Simulation summary

Task: estimate the HISS + one-dimensional multiphonon theory with HSE06 coupling result for Ta on Ga's site in wurtzite GaN (P63mc) (net spin 0 μB at charge +2 and 1 μB at charge +1) (remark: from an extrapolated curve; other routes probably dominate; such values missed their lab check badly, and real capture can be far faster).
Answer: direct multiphonon capture cross-section at 300 K (electron capture at charge +2) 2.2e-14 cm²

Q: What does DD-r2SCAN + one-dimensional multiphonon theory with HSE06 coupling give for Mg on Si's site in diamond cubic Si (Fd-3m) (net spin 1 μB at charge -1 and 0 μB at charge -2) (remark: the carrier changes its orbital on the way; from an extrapolated curve; other routes probably dominate; such values missed their lab check badly, and real capture can be far faster)?
A: The direct multiphonon capture cross-section at 300 K (hole capture at charge -2) is 7.6e-21 cm².